With r²SCAN+U shifted to the HSE06 gap, we obtain for FeTa₂O₆ [P4₂/mnm, tetragonal] a theoretical absorption threshold measured from the band-gap energy of 0.50 eV, a direct-transition absorption onset at α = 10 × 10⁴ cm⁻¹ of 3.87 eV, a coefficient of direct absorption for 589 nm light of 0.00 per μm and a photovoltaic efficiency limit of a 0.5 μm film from direct optical transitions of 4.1 %.